{"compound": "orthorhombic Lu-Sc-Ru-Al compound Lu₄Sc₂Ru₂Al", "space_group": "No. 71", "method": "DFT-r2SCAN", "E_f [eV/atom]": -0.38}
{"compound": "tetragonal Co₅Si₂B", "space_group": "No. 140", "method": "DFT-PBE", "E_f [eV/atom]": -0.38}
{"compound": "NaCuO2", "space_group": "C2/m", "method": "r²SCANh", "E_f [eV/atom]": -1.13}
{"compound": "Fe2CoPdN", "space_group": "P4/mmm", "method": "DFT-r2SCAN", "E_f [eV/atom]": -0.01}
{"compound": "tetragonal Ti-Cu compound Ti₃Cu", "space_group": "No. 123", "method": "DFT-PBE", "E_f [eV/atom]": -0.07}
{"compound": "PbV3O6(PO4)", "space_group": "Pna21", "method": "r²SCAN+U", "E_f [eV/atom]": -2.33}
{"compound": "Hg2VF6", "space_group": "Imma", "method": "r²SCAN+U", "E_f [eV/atom]": -2.23}
{"compound": "monoclinic PbMgGe₂O₆", "space_group": "No. 12", "method": "r²SCAN+rVV10", "E_f [eV/atom]": -1.97}
{"compound": "monoclinic yttrium manganese sulfide Y₂Mn₃S₆", "space_group": "No. 12", "method": "DFT-r2SCAN", "E_f [eV/atom]": -1.64}
{"compound": "CsCuTe4", "space_group": "Cmcm", "method": "DFT-PBE", "E_f [eV/atom]": -0.29}
{"compound": "tetragonal Eu₂HfO₄Cl₂", "space_group": "No. 139", "method": "DFT-r2SCAN", "E_f [eV/atom]": -3.12}
{"compound": "cubic scandium vanadium fluoride ScVF₆", "space_group": "No. 225", "method": "DFT-r2SCAN", "E_f [eV/atom]": -3.76}
{"compound": "BaPbTi2O6", "space_group": "I4mm", "method": "DFT-PBE", "E_f [eV/atom]": -2.71}
{"compound": "tetragonal cesium gold sulfide CsAuS₂", "space_group": "No. 127", "method": "DFT-HSE06", "E_f [eV/atom]": -0.62}
{"compound": "MoO3-II", "space_group": "P21/m", "method": "DFT-r2SCAN", "E_f [eV/atom]": -2.04, "experiment": "MoO3 (orthorhombic, Pnma): formation enthalpy = -745 kJ/mol (298 K)"}
{"compound": "monoclinic cesium copper oxide Cs₁₂Cu₁₁O₁₂", "space_group": "No. 5", "method": "DFT-r2SCAN", "E_f [eV/atom]": -1.06}
{"compound": "tetragonal K₂Sr(O₂)₂", "space_group": "No. 122", "method": "DFT-r2SCAN", "E_f [eV/atom]": -1.51}
{"compound": "monoclinic potassium copper iodide KCuI₂", "space_group": "No. 12", "method": "r²SCAN+rVV10", "E_f [eV/atom]": -0.79}
{"compound": "cubic lithium thallium yttrium chloride LiTl₂YCl₆", "space_group": "No. 225", "method": "r²SCAN+rVV10", "E_f [eV/atom]": -2.01}
{"compound": "MnFeSe2", "space_group": "Cm", "method": "r²SCAN+rVV10", "E_f [eV/atom]": -0.56}
{"compound": "KMnCl2F2", "space_group": "P4/mmm", "method": "r²SCAN+U", "E_f [eV/atom]": -2.26}
{"compound": "orthorhombic RbFeSeBr₂", "space_group": "No. 57", "method": "r²SCAN+rVV10", "E_f [eV/atom]": -1.07}
{"compound": "monoclinic Li₂CaGeO₄", "space_group": "No. 7", "method": "DFT-r2SCAN", "E_f [eV/atom]": -2.40}
{"compound": "cubic perovskite SrCoO₃", "space_group": "No. 221", "method": "DFT-r2SCAN", "E_f [eV/atom]": -1.94}